{"compound": "amorphous HfO2 with 6.7 OH per nm²", "system": "reaction O-H* + GaMe3 → O-GaMe2* + CH4 (GaMe3 = trimethylgallium) at a full inhibitor layer of (dimethylamino)trimethylsilane (bound by SiMe3(NMe2) + H* → SiC3H9* + C2H7N; 2.5 per nm²), 1.19 nm² cell, gas at 10 Pa", "method": "transition-state theory on HSE06-D3(BJ)//r2SCAN+rVV10", "remark": "not checked against measurements; one patch of a glass that a learned potential made; with estimated vibrations", "log10 of the net rate per site in s⁻¹, ignoring competing reactions (150 °C)": -1.0, "log10 of the net rate per site in s⁻¹, ignoring competing reactions (250 °C)": -1.4, "log10 of the net rate per site in s⁻¹, ignoring competing reactions (350 °C)": -1.7}
{"compound": "amorphous SiO2 with 4.1×10¹⁴ OH/cm²", "system": "reaction O-H* + CCTBA → O-Co2(CO)6(C6H10·H)* (CCTBA = dicobalt hexacarbonyl tert-butylacetylene) at a full inhibitor layer of (dimethylamino)trimethylsilane (bound by SiMe3(NMe2) + H* → SiC3H9* + C2H7N; 2.8 per nm²), slab cell with a surface area of 1.45 nm²", "method": "rev-vdW-DF2//r2SCAN+rVV10", "remark": "not checked against measurements; a structure isn't fully relaxed; from a constrained structure, not a true saddle; one patch of a glass that a learned potential made; other bonds change too; the slab has a lower form", "transition-state energy (relative to the separated reactants) [eV]": 3.85, "activation barrier (from the adsorbed state) [eV]": 4.40, "shift of the transition-state energy by the inhibitor (inhibited less uninhibited surface, each at its best site) [eV]": 3.38}
{"compound": "Ru (0001), bare", "system": "reaction Ta(NtBu)(NMe2)3 → Ta(NtBu)(NMe2)2* + NMe2* (Ta(NtBu)(NMe2)3 = (tert-butylimido)tris(dimethylamido)tantalum) at a full inhibitor layer of butanethiol (bound by BuSH → C4H9S* + ½ H2; 5.7 per nm²), at a gas pressure of 10 Pa, in a 1.57 nm² simulation cell", "method": "transition-state theory on optB88-vdW//r2SCAN+rVV10", "remark": "not checked against measurements; a surface atom is drawn up, over an unknown barrier; from a constrained structure, not a true saddle; the final products' energy is unknown; with estimated vibrations", "log10 of the net rate per site in s⁻¹, ignoring competing reactions (150 °C)": -80.2, "log10 of the net rate per site in s⁻¹, ignoring competing reactions (250 °C)": -66.1, "log10 of the net rate per site in s⁻¹, ignoring competing reactions (350 °C)": -56.6}
{"compound": "W (110), bare", "system": "reaction [C4H11O3P]* + Mo(cht)(CO)3 → [C4H11O3P]Mo(cht)(CO)2* + CO (Mo(cht)(CO)3 = tricarbonyl(cycloheptatriene)molybdenum) at a full inhibitor layer of butylphosphonic acid (bound by BuPO3H2 → PC4H10O3* + ½ H2; 5.4 per nm²), at a gas pressure of 10 Pa, in a 1.48 nm² simulation cell", "method": "transition-state theory on rev-vdW-DF2//r2SCAN+rVV10", "remark": "not checked against measurements; from a constrained structure, not a true saddle; with estimated vibrations", "Arrhenius activation energy of the reaction from the adsorbed state (250 °C) [eV]": 6.25, "log10 of the rate constant of the reaction from the adsorbed state in s⁻¹ (250 °C)": -50.9, "log10 of the reaction probability per collision (250 °C)": -64.6}
{"compound": "bare TiN(100)", "system": "reaction [C8H17S]* + Mo(CO)6 → [C8H17S]Mo(CO)5* + CO at a full inhibitor layer of 1-octanethiol (bound by OctSH → C8H17S* + ½ H2; 5.6 per nm²), less one molecule per cell,, 1.78 nm² cell, gas at 10 Pa", "method": "transition-state theory on optB88-vdW//r2SCAN+rVV10", "remark": "not checked against measurements; from a constrained structure, not a true saddle; its electronic state is in doubt; the reference layer relaxed to a lower form; with estimated vibrations", "Arrhenius activation energy of the reaction from the adsorbed state (250 °C) [eV]": 3.29, "log10 of the rate constant of the reaction from the adsorbed state in s⁻¹ (250 °C)": -21.1}
{"compound": "Cu (111), bare", "system": "reaction Si2Cl6 → Si(SiCl3)Cl2* + Cl* at a full inhibitor layer of aniline (bound by aniline → C6H6N* + ½ H2; 5.4 per nm²), less one molecule per cell,, at a gas pressure of 10 Pa, in a 1.48 nm² simulation cell", "method": "transition-state theory on optB88-vdW//r2SCAN+rVV10", "remark": "not checked against measurements; the product can fall back, so it assumes a further step that takes 1 s; with estimated vibrations", "log10 of the net rate per site in s⁻¹, ignoring competing reactions (250 °C)": -13.5, "log10 of the net rate per site in s⁻¹, ignoring competing reactions (400 °C)": -10.5, "log10 of the net rate per site in s⁻¹, ignoring competing reactions (550 °C)": -9.4}